diamond-cubic Ge in Fd-3m, Al on Ge's site next to interstitial Li, at the measured lattice, charge 0, C3v symmetry, local vibrational mode: the 4th highest of 4, shared by the defect's Al and Li; r2SCAN meta-GGA; isotope shift of the harmonic wavenumber (⁶Li in place of ⁷Li at the defect's Li) 14.9 cm-1
2H-tungsten(IV) selenide, Mo replacing W next to a H interstitial defect (Mo_W–H_i), 2H polytype, at the measured lattice, charge +1, Cs symmetry, local vibrational mode: the 3rd highest of 3 found about its light atoms; r2SCAN meta-GGA; isotope shift of the harmonic wavenumber (D in place of the defect's H) -229.7 cm-1; harmonic H/D wavenumber ratio (D in place of the defect's H) 1.408
zinc-blende AlAs in F-43m, C on As's site next to a vacancy of As, charge 0, Cs symmetry, local vibrational mode: the 11th highest of 11 found about its light atoms, mostly of atoms other than the defect's C, in a phonon gap; r2SCAN meta-GGA (remark: its lab check passed, but had no case like this; the defect has a further local mode, which wasn't calculated); isotope shift of the harmonic wavenumber (¹³C in place of ¹²C at the defect's C) -0.9 cm-1
hexagonal germanium oxide, F replacing O next to Si replacing Ge (FO–SiGe), charge +1, C1 symmetry, local vibrational mode: the 2nd highest of 9; r2SCAN meta-GGA (remark: its lab check passed, but had no case like this; may lie within the host's longitudinal optical band); isotope shift of the harmonic wavenumber (³⁰Si in place of ²⁸Si at the defect's Si) -7.8 cm-1
GaAs (gallium monoarsenide), O replacing As next to O replacing As (OAs–OAs), charge +2, C2v symmetry, local vibrational mode: the 2nd highest of 6, shared by the defect's O and O; r2SCAN meta-GGA; isotope shift of the harmonic wavenumber (¹⁸O in place of ¹⁶O at both of the defect's O) -21.0 cm-1
GaN (gallium mononitride), B replacing Ga next to the N self-interstitial (B_Ga–N_i), charge +3, Cs symmetry, local vibrational mode: the 9th highest of 13, mostly of atoms other than the defect's N and B, in a phonon gap; r2SCAN meta-GGA (remark: its lab check passed, but had no case like this); isotope shift of the harmonic wavenumber (¹⁵N in place of ¹⁴N at the defect's N) -0.9 cm-1
cuprite (dicopper oxide), Cu vacancy next to a H interstitial defect (V_Cu–H_i), charge 0, C3v symmetry, local vibrational mode: the 5th highest of 5, mostly of atoms other than the defect's H, in a phonon gap; r2SCAN meta-GGA (remark: its lab check passed, but had no case like this; may depend on the cell's size and k-points); isotope shift of the harmonic wavenumber (D in place of the defect's H) -6.5 cm-1; harmonic H/D wavenumber ratio (D in place of the defect's H) 1.015
cubic indium sesquioxide, Ge replacing In next to Si replacing In (GeIn–SiIn), charge +2, C1 symmetry, local vibrational mode: the 4th highest of 5 found about its light atoms, mainly a stretch of O-Si; r2SCAN meta-GGA (remark: its lab check passed, but had no case like this); isotope shift of the harmonic wavenumber (³⁰Si in place of ²⁸Si at the defect's Si) -2.8 cm-1
2H-tungsten(IV) sulfide in P63/mmc, W vacancy next to a H interstitial defect (V_W–H_i), 2H polytype, at the measured lattice, charge -1, Cs symmetry, local vibrational mode: the 3rd highest of 3, a bend or wag of H across its bond to S; r2SCAN meta-GGA (remark: the ground state's spin is unsure); isotope shift of the harmonic wavenumber (D in place of the defect's H) -186.1 cm-1; harmonic H/D wavenumber ratio (D in place of the defect's H) 1.373; isotope shift of the harmonic wavenumber (³⁴S in place of ³²S at an S 1.35 Å from the defect's H) -0.8 cm-1